First-principles data

Calculations on the Al$_2$AsGaSr(11$\bar{2}$0) surface (space group P3m1) (4.2-Å-thick slab) with DFT (PBEsol) yield a specific surface energy of 0.7 J/m^2.
As measured, CNb (Fm-3m) has a mean surface energy of 2.35 J/m². Calculations on the rock-salt CNb(110) surface (7.9-Å-thick slab) with DFT (PBEsol) yield a specific surface energy of 3.4 J/m^2.
Calculations on the ordered NbAs$_{0.5}$P$_{0.5}$(010) surface (space group Imm2) (8.4-Å-thick slab) with DFT-LDA yield a specific surface energy of 2.9 J/m^2.
With DFT (PBE), we obtain for the AlCo(10$\bar{1}$0) surface (space group R$\bar{3}$m) (6.2-Å-thick slab) (remark: doubtful: it includes the strain energy of another functional's geometry) a specific surface energy of 1.5 J/m^2.
Calculations on the δ1-MoN(11$\bar{2}$0) surface (7.2-Å-thick slab) with DFT (PBE) yield a specific surface energy of 1.9 J/m^2.
With vdW-DF-cx, we obtain for the AlB2-type B$_2$Mg(11$\bar{2}$0) surface (space group P6/mmm) (9.1-Å-thick slab) (remark: doubtful: it includes the strain energy of another functional's geometry) a specific surface energy of 3.0 J/m^2.
Calculations on the (11-20) surface of CuPt-ordered Ga2PAs (space group R3m) (8.0 Å film) with PET-OMat-S (machine-learned potential) yield a specific surface energy of 0.6 J/m^2.
With DFT (PBE), we obtain for the Ag$_2$Cl$_5$Na$_3$(010) surface (space group Immm) (8.3-Å-thick slab) (remark: doubtful: it includes the strain energy of another functional's geometry) a specific surface energy of 0.1 J/m^2.
Calculations on the (001) surface of HfGe2 (space group Cmcm) (3.7 Å film) with DFT-LDA yield a specific surface energy of 1.6 J/m^2.
Calculations on the IrO$_5$W(010) surface (space group Amm2) (7.8-Å-thick slab) with DFT (PBEsol) yield a specific surface energy of 0.8 J/m^2.
Calculations on the Al$_3$C$_3$Zn(11$\bar{2}$0) surface (space group R3m) (6.8-Å-thick slab) with PET-OMAD-S (machine-learned potential) yield a specific surface energy of 1.9 J/m^2.
Calculations on the Au$_2$CuSn$_3$(11$\bar{2}$0) surface (space group R$\bar{3}$c) (11.1-Å-thick slab) with DFT (PBE) (remark: doubtful: it includes the strain energy of another functional's geometry) yield a specific surface energy of 0.8 J/m^2.
With EAM (force field), we obtain for the (110) surface of PdAu (space group P4/nmm) (6.1 Å film) a specific surface energy of 1.3 J/m^2.
With SevenNet-0 (machine-learned potential), we obtain for the Cr$_3$Fe$_4$(100) surface (space group C2/m) (4.1-Å-thick slab) a specific surface energy of 2.7 J/m^2.
With r2SCAN meta-GGA, we obtain for the IIn(010) surface (space group Cmcm) (18.6-Å-thick slab) a specific surface energy of 0.1 J/m^2.
Calculations on the LaO$_3$Y(11$\bar{2}$0) surface (space group P3m1) (3.8-Å-thick slab) with DFT-LDA yield a specific surface energy of 1.2 J/m^2.
Calculations on the (010) surface of BeHgZnTe3 (space group Cm) (8.5 Å film) with LAK (remark: doubtful: it includes the strain energy of another functional's geometry) yield a specific surface energy of 0.2 J/m^2.
With DFT-LDA, we obtain for the AlGaInSb$_3$(11$\bar{2}$0) surface (space group P3m1) (8.9-Å-thick slab) (remark: doubtful: it includes the strain energy of another functional's geometry) a specific surface energy of 0.6 J/m^2.
Calculations on the Pb$_3$SeTe$_2$(110) surface (space group I4/mmm) (6.3-Å-thick slab) with PBE+rVV10L (remark: doubtful: it includes the strain energy of another functional's geometry) yield a specific surface energy of 0.3 J/m^2.
With PET-OMat-S (machine-learned potential), we obtain for the (110) facet of tetrataenite (FeNi) (7.0-Å-thick slab) a specific surface energy of 2.5 J/m^2.
Calculations on the GePd$_4$Pt$_2$Si$_2$(110) surface (space group Amm2) (5.2-Å-thick slab) with r2SCAN meta-GGA (remark: doubtful: it includes the strain energy of another functional's geometry) yield a specific surface energy of 1.5 J/m^2.
Measurements on Fe (bcc, Im-3m) find a mean surface energy of 2.1 J/m². Calculations on the hcp Fe(11$\bar{2}$0) surface (3.6-Å-thick slab) with EAM (force field) yield a specific surface energy of 1.7 J/m^2.
Calculations on the (11-20) surface of Ta2CS (space group R-3m) (4.9 Å film) with DFT (PBEsol) yield a specific surface energy of 2.2 J/m^2.
Calculations on the (110) surface of LaSO (space group Cmce) (5.4 Å film) with PBEsol+D3(BJ) (remark: doubtful: it includes the strain energy of another functional's geometry) yield a specific surface energy of 1.4 J/m^2.
With PET-OMat-S (machine-learned potential), we obtain for the Cu$_2$Sb$_2$Sr(100) surface (space group P4/nmm) (9.0-Å-thick slab) a specific surface energy of 0.5 J/m^2.
Calculations on the AlCu(11$\bar{2}$0) surface (space group R$\bar{3}$m) (8.3-Å-thick slab) with r2SCAN meta-GGA (remark: doubtful: it includes the strain energy of another functional's geometry) yield a specific surface energy of 1.3 J/m^2.
Calculations on the N$_2$NbV(11$\bar{2}$0) surface (space group P3m1) (7.8-Å-thick slab) with PET-OMat-S (machine-learned potential) yield a specific surface energy of 1.3 J/m^2.
Calculations on the AgCuSn(001) surface (space group I4/mmm) (18.9-Å-thick slab) with PET-OMat-S (machine-learned potential) yield a specific surface energy of 0.5 J/m^2.
Calculations on the (11-20) surface of PtTe (space group R-3m) (7.9 Å film) with SevenNet-l3i5 (machine-learned potential) yield a specific surface energy of 0.7 J/m^2.
With DFT (PBEsol), we obtain for the γ′-Co$_3$Ta(111) surface (8.3-Å-thick slab) a specific surface energy of 3.1 J/m^2.
With MS2, we obtain for the ordered Ga$_{0.2}$Al$_{0.8}$P(100) surface (space group I$\bar{4}$) (17.3-Å-thick slab) (remark: doubtful: it includes the strain energy of another functional's geometry) a specific surface energy of 1.7 J/m^2.
With MACE-MPA-0 (machine-learned potential), we obtain for the (100) surface of CoP (space group Pnma) (10.0 Å film) a specific surface energy of 2.1 J/m^2.